r2SCAN meta-GGA predicts that MgRuIn2 (space group Cmcm) has a formation energy of -0.12 eV per atom.
r2SCAN meta-GGA gives the (11-20) surface of VMoMnFeAl (space group R3m) (8.1 Å film) a surface energy of 2.86 J/m².
DFT (PBEsol) gives a copper atom occupying an iron lattice site (next to 4 Co, 4 Fe, 2 Ni and 2 Pt) in Fe4CoPtNi2 (space group Pmm2) (site fraction 1/16) (remark: doubtful: it relaxed to a cell whose proportions differ from the given one's by over 8%) a density of states within about 0.4 eV of the Fermi level of 0.990 states/eV per atom, a spin polarisation near the Fermi level of -28.87 %, a net spin moment of the cell of 51.53 μB and a largest spin moment on one atom of 2.712 μB.
DFT (PBEsol) gives PtAg2Hg2Cu3 (space group Pmmm) a density of states within about 0.4 eV of the Fermi level of 0.302 states/eV per atom and a highest zone-centre vibration of the computed cell of 187.4 cm⁻¹.
r2SCAN meta-GGA predicts that the (11-20) surface of SrCuP (space group P-6m2) (slab thickness = 14.1 Å) has a work function of 2.94 eV.
r²SCAN+rVV10 predicts that the (010) surface of SrCuMnTe3 (space group P21/m) (slab thickness = 8.3 Å) has a magnetic moment of 0.67 μB per atom.
r2SCAN meta-GGA predicts that a scandium atom occupying a calcium lattice site in CaTeO4 (space group P2/c) (site fraction 1/8) has a substitution energy of -0.45 eV.
SevenNet-l3i5 (machine-learned potential) predicts that a neutral Ta-on-W antisite (next to 3 Mo and 5 W) in TaW4Mo (space group P-3m1) (36-atom cell, from the pure elements) has a formation energy of -0.27 eV.
HSE06 hybrid DFT predicts that a titanium atom occupying a gold lattice site in NbAu2 (space group P6/mmm) (site fraction 1/18) (remark: doubtful) has a net spin moment of the cell of 2.771 μB.
BEEF-vdW predicts that the (10-10) surface of Fe2Co2PtNi (space group P-3m1) (slab thickness = 3.5 Å) has a density of states within about 0.2 eV of the Fermi level of 0.798 states/eV per atom, a spin polarisation near the Fermi level of -54.74 % and a largest spin moment on one atom of 2.968 μB.
r2SCAN meta-GGA predicts that the (11-20) surface of TiZnGa (space group P-6m2) (slab thickness = 4.2 Å) has a work function of 4.73 eV.
MACE-MPA-0 (machine-learned potential) predicts that NbS3-I (space group P-1) (remark: doubtful: it includes the strain energy of another functional's geometry) has a formation energy of -0.77 eV per atom.
HSE06 hybrid DFT gives MgHfPd2 (space group P63/mmc) a density of states within about 0.4 eV of the Fermi level of 0.492 states/eV per atom.
DFT (PBEsol) gives CaIn2Te2S2 (space group C2) a calculated band gap of 1.02 eV.
r²SCAN+SOC gives the neutral gallium vacancy (site 3 of 3) in Sr2ZnGa4Al3 (space group P-4m2) (30 atoms per supercell) a density of states within about 0.4 eV of the Fermi level of 0.265 states/eV per atom.
SevenNet-l3i5+D3(BJ) (machine-learned potential) predicts that fluorite CeO2 has a formation energy of -3.50 eV per atom. In experiments on it, the formation enthalpy is -260.2 kcal/mol (fluorite, 298 K).
HSE06 hybrid DFT gives a thin (10-10)-oriented layer of Mg3Y2Au4 (~8 Å thick, indexed on the ordered crystal's axes, outermost Au replaced by Pd) a work function of 3.16 eV.
HSE06 hybrid DFT gives CaCo2N2 (space group I4/mcm) a calculated band gap of 0.00 eV.
SevenNet-l3i5 (machine-learned potential) gives CaSb2O4 (space group C2/m) (remark: doubtful: it relaxed to a cell whose proportions differ from the given one's by over 8%) a shear modulus (Hill average) of 17.29 GPa, a Young's modulus (Hill average) of 41.24 GPa, a Poisson's ratio (Hill average) of 0.193, a longitudinal speed of sound in a polycrystal of 3.092 km/s, a transverse speed of sound in a polycrystal of 1.907 km/s and an elastic Debye temperature of 242.0 K.
SG4 predicts that the (10-10) surface of Sr2Ni3 (space group P-3m1) (slab thickness = 14.0 Å) has a work function of 2.75 eV.
r2SCAN meta-GGA predicts that the (010) surface of gersdorffite-Pca21 (NiAsS) (slab thickness = 11.2 Å) has a work function of 5.00 eV.
r2SCAN meta-GGA gives BaPt2As2 (space group I4/mmm) a lattice constant a of 4.716 Å and a lattice constant c of 9.833 Å.
SCAN gives the neutral magnesium vacancy (site 2 of 2) in MgCrO4 (space group C2/m) (24-atom supercell, referenced to the pure elements) (remark: doubtful: it includes the strain energy of another functional's geometry) a formation energy of 9.82 eV.
PET-OMat-S (machine-learned potential) gives Ag4Cu3Ni2 (space group C2/m) a formation energy of 0.10 eV per atom.